Computed values

At the PBE0-D3(BJ)/SMD//B3LYP-D4 with no outer waters level, the aqueous conversion of [Y(C3H2O4)2(H2O)5]⁻ (square antiprismatic, singlet, ligand bound by 3 carboxyl O) to [Y(C3H2O4)2(H2O)4]⁻ (dodecahedral, singlet, ligand bound by 4 carboxyl O) (balanced by liquid water; ligand, in any protonation state: malonate) (remark: not checked against measurements) shows a standard-state Gibbs free energy change (25 °C) of -2.2 kJ/mol.
According to PBE0-D3(BJ)/SMD//B3LYP-D4 with no outer waters, the aqueous conversion of [Hg(NO3)(OH)(H2O)2] (distorted seesaw, singlet, ligand bound by 1 O) to [Hg(NO3)(OH)] (linear, singlet, ligand bound by 1 O) (balanced by liquid water; ligand, in any protonation state: nitrate) (remark: not checked against measurements) has a standard-state Gibbs free energy change (25 °C) of -15.4 kJ/mol.
According to LC-ωPBE-D3(BJ)/SMD//B3LYP-D4 with no outer waters, the aqueous conversion of [Co(CH2N5)(CH3N5)(OH)(H2O)3]⁺ (octahedral, singlet, ligand bound by 2 ring N, protonated at ring N) to [Co(CH2N5)2(H2O)4]⁺ (octahedral, quintet, ligand bound by 2 ring N) (balanced by liquid water; ligand, in any protonation state: 5-aminotetrazolate) (remark: not checked against measurements) has a standard-state Gibbs free energy change (25 °C) of 14.5 kJ/mol.
At the r2SCAN-D4/SMD//B3LYP-D4 with no outer waters level, the aqueous conversion of [Ba(C2H4O7P2)(H2O)4]²⁻ (distorted capped trigonal prismatic, singlet, ligand bound by 3 phosphoryl O, protonated at alcohol O) to [Ba(C2H4O7P2)(H2O)6]²⁻ (dodecahedral, singlet, ligand bound by 2 phosphoryl O, protonated at alcohol O) (balanced by liquid water; ligand, in any protonation state: 1-hydroxyethane-1,1-diphosphonate) (remark: not checked against measurements) shows a standard-state Gibbs free energy change (25 °C) of 8.9 kJ/mol.
At the PBE0-D3(BJ)/SMD//B3LYP-D4 with no outer waters level, the aqueous conversion of [VO(C2H5O7P2)(OH)(H2O)2]²⁻ (distorted octahedral, doublet, ligand bound by 2 phosphoryl O, protonated at alcohol O and phosphoryl O) to [VO(C2H5O7P2)(OH)(H2O)]²⁻ (square pyramidal, doublet, ligand bound by 2 phosphoryl O, protonated at alcohol O and phosphoryl O) (balanced by liquid water; ligand, in any protonation state: 1-hydroxyethane-1,1-diphosphonate) (remark: not checked against measurements) shows a standard-state Gibbs free energy change (25 °C) of -0.1 kJ/mol.
According to r2SCAN-D4/SMD//B3LYP-D4 with no outer waters, the aqueous conversion of [Ta(C2H4O2)(OH)4]⁻ (distorted octahedral, singlet, ligand bound by 2 alcohol O) to [TaO(C2H5O2)(OH)3(H2O)]⁻ (octahedral, singlet, ligand bound by 1 alcohol O, protonated at alcohol O) (balanced by liquid water; ligand, in any protonation state: ethylene glycol) (remark: not checked against measurements) has a standard-state Gibbs free energy change (25 °C) of 22.0 kJ/mol.
At the PBE0-D3(BJ)/SMD//B3LYP-D4 with no outer waters level, the aqueous conversion of [Ti(C2H3O2)(H2O)5]²⁺ (pentagonal bipyramidal, doublet, ligand bound by 2 carboxyl O) to [Ti(C2H3O2)(H2O)6]²⁺ (square antiprismatic, doublet, ligand bound by 2 carboxyl O) (balanced by liquid water; ligand, in any protonation state: acetate) (remark: not checked against measurements) shows a standard-state Gibbs free energy change (25 °C) of 29.4 kJ/mol.
At the ωB97M-V/SMD//B3LYP-D4 with no outer waters level, the aqueous conversion of [Co(C6H12NO4)(H2O)2]⁺ (distorted octahedral, quartet, ligand bound by 2 alcohol OH, 1 amine N and 1 carboxyl O, protonated at coordinated alcohol O ×2) to [Co(C6H12NO4)(H2O)]⁺ (trigonal bipyramidal, quartet, ligand bound by 2 alcohol OH, 1 amine N and 1 carboxyl O, protonated at coordinated alcohol O ×2) (balanced by liquid water; ligand, in any protonation state: bicinate) (remark: not checked against measurements) shows a standard-state Gibbs free energy change (25 °C) of 11.6 kJ/mol.
At the ωB97M-V/SMD//B3LYP-D4 with 12 explicit outer waters and a learned potential's vibrations level, the aqueous conversion of [TeO2(H3SiO4)(OH)3]²⁻ (octahedral, singlet, ligand bound by 1 O, protonated at O ×3) to [TeO(H2SiO4)(OH)4]²⁻ (octahedral, singlet, ligand bound by 1 O, protonated at O ×2) (balanced by liquid water; ligand, in any protonation state: silicate) (remark: not checked against measurements; unsure by about 10 kJ/mol) shows a standard-state Gibbs free energy change (25 °C) of 7.0 kJ/mol.
At the LC-ωPBE-D3(BJ)/SMD//B3LYP-D4 with no outer waters level, the aqueous conversion of [Hf(C6H4NO2)(OH)(H2O)5]²⁺ (dodecahedral, singlet, ligand bound by 1 carboxyl O and 1 ring N) to [Hf(C6H4NO2)(OH)(H2O)4]²⁺ (pentagonal bipyramidal, singlet, ligand bound by 1 carboxyl O and 1 ring N) (balanced by liquid water; ligand, in any protonation state: picolinate) (remark: not checked against measurements) shows a standard-state Gibbs free energy change (25 °C) of -8.2 kJ/mol.
At the LC-ωPBE-D3(BJ)/SMD//B3LYP-D4 with no outer waters level, the aqueous conversion of [WO2(C3H3O4)2(OH)]⁻ (distorted octahedral, singlet, ligand bound by 3 carboxyl O, protonated at carboxyl O ×2) to [WO(C3H2O4)(C3H3O4)(OH)2]⁻ (octahedral, singlet, ligand bound by 3 carboxyl O, protonated at carboxyl O) (balanced by liquid water; ligand, in any protonation state: malonate) (remark: not checked against measurements) shows a standard-state Gibbs free energy change (25 °C) of -6.2 kJ/mol.
At the r2SCAN-D4/SMD//B3LYP-D4 with no outer waters level, the aqueous conversion of [Hf(C2H5O2)(OH)(H2O)6]²⁺ (dodecahedral, singlet, ligand bound by 1 alcohol O, protonated at alcohol O) to [Hf(C2H5O2)(OH)(H2O)4]²⁺ (octahedral, singlet, ligand bound by 1 alcohol O, protonated at alcohol O) (balanced by liquid water; ligand, in any protonation state: ethylene glycol) (remark: not checked against measurements) shows a standard-state Gibbs free energy change (25 °C) of -2.4 kJ/mol.
At the r2SCAN-D4/SMD//B3LYP-D4 with no outer waters level, the aqueous conversion of [Zr(C6H5O7)(OH)2(H2O)2]⁻ (capped octahedral, singlet, ligand bound by 1 alcohol O and 2 carboxyl O, protonated at carboxyl O) to [Zr(C6H5O7)(OH)2(H2O)]⁻ (octahedral, singlet, ligand bound by 1 alcohol OH and 2 carboxyl O, protonated at coordinated alcohol O) (balanced by liquid water; ligand, in any protonation state: citrate) (remark: not checked against measurements) shows a standard-state Gibbs free energy change (25 °C) of -5.1 kJ/mol.
At the ωB97M-V/SMD//B3LYP-D4 with no outer waters level, the aqueous conversion of [Sn(C2H4NO2)2(OH)2] (distorted octahedral, singlet, ligand bound by 2 amine N and 2 carboxyl O) to [Sn(C2H4NO2)(C2H5NO2)(OH)3] (octahedral, singlet, ligand bound by 1 amine N and 2 carboxyl O, protonated at amine N) (balanced by liquid water; ligand, in any protonation state: glycinate) (remark: not checked against measurements) shows a standard-state Gibbs free energy change (25 °C) of 26.7 kJ/mol.
At the LC-ωPBE-D3(BJ)/SMD//B3LYP-D4 with no outer waters level, the aqueous conversion of [Zr(C6H5O3)(OH)(H2O)4]²⁺ (pentagonal bipyramidal, singlet, ligand bound by 1 carbonyl O and 1 phenolic O) to [Zr(C6H5O3)(OH)(H2O)5]²⁺ (dodecahedral, singlet, ligand bound by 1 carbonyl O and 1 phenolic O) (balanced by liquid water; ligand, in any protonation state: maltolate) (remark: not checked against measurements) shows a standard-state Gibbs free energy change (25 °C) of 22.4 kJ/mol.
According to PBE0-D3(BJ)/SMD//B3LYP-D4 with no outer waters, the aqueous conversion of [RuO(C2O4)(H2O)3] (octahedral, triplet, ligand bound by 2 carboxyl O) to [Ru(C2O4)(OH)2(H2O)2] (octahedral, singlet, ligand bound by 2 carboxyl O) (balanced by liquid water; ligand, in any protonation state: oxalate) (remark: not checked against measurements) has a standard-state Gibbs free energy change (25 °C) of 26.8 kJ/mol.
At the ωB97M-V/SMD//B3LYP-D4 with no outer waters level, the aqueous conversion of [Ca(C3H2O4)(OH)(H2O)5]⁻ (capped trigonal prismatic, singlet, ligand bound by 1 carboxyl O) to [Ca(C3H2O4)(OH)(H2O)4]⁻ (octahedral, singlet, ligand bound by 1 carboxyl O) (balanced by liquid water; ligand, in any protonation state: malonate) (remark: not checked against measurements) shows a standard-state Gibbs free energy change (25 °C) of -9.1 kJ/mol.
At the ωB97M-V/SMD//B3LYP-D4 with no outer waters level, the aqueous conversion of [TeO(H2PO4)2(OH)3]⁻ (octahedral, singlet, ligand bound by 2 phosphoryl O, protonated at phosphoryl O ×4) to [Te(HPO4)(H2PO4)(OH)4]⁻ (octahedral, singlet, ligand bound by 2 phosphoryl O, protonated at phosphoryl O ×3) (balanced by liquid water; ligand, in any protonation state: phosphate) (remark: not checked against measurements) shows a standard-state Gibbs free energy change (25 °C) of 3.3 kJ/mol.
According to ωB97M-V/SMD//B3LYP-D4 with no outer waters, the aqueous conversion of [Cd(C6H4O2)(OH)(H2O)]⁻ (roughly tetrahedral, singlet, ligand bound by 2 phenolic O) to [Cd(C6H4O2)(OH)]⁻ (trigonal planar, singlet, ligand bound by 2 phenolic O) (balanced by liquid water; ligand, in any protonation state: catecholate) (remark: not checked against measurements) has a standard-state Gibbs free energy change (25 °C) of -1.7 kJ/mol.
At the LC-ωPBE-D3(BJ)/SMD//B3LYP-D4 with no outer waters level, the aqueous conversion of [Fe(C2H8N2)(OH)(H2O)3]⁺ (distorted octahedral, quintet, ligand bound by 2 amine N) to [Fe(C2H8N2)(OH)(H2O)]⁺ (tetrahedral, quintet, ligand bound by 2 amine N) (balanced by liquid water; ligand, in any protonation state: ethylenediamine) (remark: not checked against measurements) shows a standard-state Gibbs free energy change (25 °C) of -6.2 kJ/mol.
At the PBE0-D3(BJ)/SMD//B3LYP-D4 with no outer waters level, the aqueous conversion of [Ce(C2H4NO2)2(OH)(H2O)3] (dodecahedral, doublet, ligand bound by 2 amine N and 2 carboxyl O) to [Ce(C2H4NO2)2(OH)(H2O)3] (pentagonal bipyramidal, doublet, ligand bound by 1 amine N and 2 carboxyl O) (ligand, in any protonation state: glycinate) (remark: not checked against measurements) shows a standard-state Gibbs free energy change (25 °C) of -3.1 kJ/mol.
According to PBE0-D3(BJ)/SMD//B3LYP-D4 with no outer waters, the aqueous conversion of [Ca(C6H5O7)(OH)(H2O)3]²⁻ (distorted capped trigonal prismatic, singlet, ligand bound by 1 alcohol OH and 2 carboxyl O, protonated at coordinated alcohol O) to [Ca(C6H5O7)(OH)(H2O)2]²⁻ (octahedral, singlet, ligand bound by 1 alcohol OH and 2 carboxyl O, protonated at coordinated alcohol O) (balanced by liquid water; ligand, in any protonation state: citrate) (remark: not checked against measurements) has a standard-state Gibbs free energy change (25 °C) of 16.2 kJ/mol.
At the r2SCAN-D4/SMD//B3LYP-D4 with no outer waters level, the aqueous conversion of [Co(C2H7O7P2)(H2O)4]²⁺ (octahedral, singlet, ligand bound by 2 phosphoryl O, protonated at alcohol O and phosphoryl O ×3) to [Co(C2H7O7P2)(H2O)5]²⁺ (octahedral, quintet, ligand bound by 1 phosphoryl O, protonated at phosphoryl O ×4) (balanced by liquid water; ligand, in any protonation state: 1-hydroxyethane-1,1-diphosphonate) (remark: not checked against measurements) shows a standard-state Gibbs free energy change (25 °C) of 70.3 kJ/mol.
At the PBE0-D3(BJ)/SMD//B3LYP-D4 with no outer waters level, the aqueous conversion of [Ru(NH3)2(H2O)4]⁴⁺ (octahedral, triplet) to [Ru(NH3)2(H2O)5]⁴⁺ (capped trigonal prismatic, singlet) (H₂O(l) used to balance the equation) (remark: not checked against measurements) shows a standard-state Gibbs free energy change (25 °C) of 55.4 kJ/mol.
At the ωB97M-V/SMD//B3LYP-D4 with no outer waters level, the aqueous conversion of [Ru(C5H7O2)(OH)3(H2O)] (octahedral, triplet, ligand bound by 2 carbonyl O) to [Ru(C5H7O2)(OH)3(H2O)] (octahedral, singlet, ligand bound by 2 carbonyl O) (ligand, in any protonation state: acetylacetonate) (remark: not checked against measurements) shows a standard-state Gibbs free energy change (25 °C) of 22.3 kJ/mol.
According to PBE0-D3(BJ)/SMD//B3LYP-D4 with no outer waters, the aqueous conversion of [V(C2H4O2)(OH)(H2O)4]²⁺ (octahedral, triplet, ligand bound by 1 carboxyl O, protonated at carboxyl O) to [V(C2H3O2)(H2O)5]²⁺ (octahedral, triplet, ligand bound by 1 carboxyl O) (balanced by liquid water; ligand, in any protonation state: acetate) (remark: not checked against measurements) has a standard-state Gibbs free energy change (25 °C) of 6.1 kJ/mol.
At the r2SCAN-D4/SMD//B3LYP-D4 with no outer waters level, the aqueous conversion of [RuO(SO4)(H2O)4] (octahedral, triplet, ligand bound by 1 sulfuryl O) to [RuO(SO4)(H2O)3] (octahedral, triplet, ligand bound by 2 sulfuryl O) (balanced by liquid water; ligand, in any protonation state: sulfate) (remark: not checked against measurements) shows a standard-state Gibbs free energy change (25 °C) of 10.1 kJ/mol.
According to r2SCAN-D4/SMD//B3LYP-D4 with no outer waters, the aqueous conversion of [Fe(H3SiO4)(OH)(H2O)4] (octahedral, quintet, ligand bound by 1 O, protonated at O ×3) to [Fe(H3SiO4)(OH)(H2O)2] (tetrahedral, quintet, ligand bound by 1 O, protonated at O ×3) (balanced by liquid water; ligand, in any protonation state: silicate) (remark: not checked against measurements) has a standard-state Gibbs free energy change (25 °C) of -4.0 kJ/mol.
According to ωB97M-V/SMD//B3LYP-D4 with no outer waters, the aqueous conversion of [La(C2H3O2)(OH)(H2O)7]⁺ (capped square antiprismatic, singlet, ligand bound by 1 carboxyl O) to [La(C2H3O2)(OH)(H2O)4]⁺ (pentagonal bipyramidal, singlet, ligand bound by 2 carboxyl O) (balanced by liquid water; ligand, in any protonation state: acetate) (remark: not checked against measurements) has a standard-state Gibbs free energy change (25 °C) of -16.1 kJ/mol.
At the PBE0-D3(BJ)/SMD//B3LYP-D4 with no outer waters level, the aqueous conversion of [Hf(C6H4O2)(H2O)6]²⁺ (dodecahedral, singlet, ligand bound by 2 phenolic O) to [Hf(C6H4O2)(H2O)5]²⁺ (capped trigonal prismatic, singlet, ligand bound by 2 phenolic O) (balanced by liquid water; ligand, in any protonation state: catecholate) (remark: not checked against measurements) shows a standard-state Gibbs free energy change (25 °C) of -4.4 kJ/mol.
At the LC-ωPBE-D3(BJ)/SMD//B3LYP-D4 with no outer waters level, the aqueous conversion of [WO2(C4H4O5)(OH)]⁻ (distorted octahedral, singlet, ligand bound by 1 alcohol O and 2 carboxyl O, protonated at carboxyl O) to [WO2(C4H4O5)(OH)]⁻ (trigonal bipyramidal, singlet, ligand bound by 1 alcohol O and 1 carboxyl O, protonated at carboxyl O) (ligand, in any protonation state: L-malate) (remark: not checked against measurements) shows a standard-state Gibbs free energy change (25 °C) of 9.4 kJ/mol.
At the PBE0-D3(BJ)/SMD//B3LYP-D4 with no outer waters level, the aqueous conversion of [Zn(C5H7O2)2(H2O)2] (octahedral, singlet, ligand bound by 4 carbonyl O) to [Zn(C5H7O2)2] (tetrahedral, singlet, ligand bound by 4 carbonyl O) (balanced by liquid water; ligand, in any protonation state: acetylacetonate) (remark: not checked against measurements) shows a standard-state Gibbs free energy change (25 °C) of -9.3 kJ/mol.